{"formula": "Cd3MnTe4", "sg": "R3m, #160", "case": "AFM stacking of FM (10-10) layers", "xc": "HSE06", "largest spin moment on one atom [μB]": 4.493}
{"formula": "Ni2O7PV", "sg": "Cm, #8", "case": "magnetic ordering: UUD", "xc": "N12", "largest spin moment on one atom [μB]": 1.501, "energy relative to the parallel start [meV per Ni atom]": -2.147}
{"formula": "Mg6MnO8", "sg": "Fm-3m", "case": "+1% uniaxial strain along [001], other dimensions held", "xc": "vdW-DF-C09", "largest spin moment on one atom [μB]": 2.737}
{"formula": "CdNaO4V", "sg": "Cmcm, #63", "xc": "r2SCAN", "largest spin moment on one atom [μB]": 0.000}
{"formula": "Cs2F6Mn", "sg": "P-3m1, #164", "case": "under biaxial strain of +2% in the (0001) plane", "xc": "B1WC", "largest spin moment on one atom [μB]": 2.818}
{"formula": "Ca2I6Mn", "sg": "P-31m, #162", "case": "under 1 GPa", "xc": "HSE06", "largest spin moment on one atom [μB]": 4.546}
{"formula": "DyHS", "sg": "P-6m2, #187", "xc": "r2SCAN", "largest spin moment on one atom [μB]": 4.862}
{"formula": "CsS2Tm", "sg": "R-3m, #166", "xc": "PBEsol", "largest spin moment on one atom [μB]": 1.640}